Computed values

Ag1 I1 P8 (space group P2_1/m, No. 11) by r²SCAN (remark: or more) → hole mass in the heaviest direction 50 mₑ
HfTiSn intermetallic (space group P6_3/mmc, No. 194), pair: Hf Ti by PET-MAD, in a cluster expansion on structures that the potential relaxed and DFT didn't (remark: or higher) → temperature of full disorder by a learned potential's cluster expansion 4000 K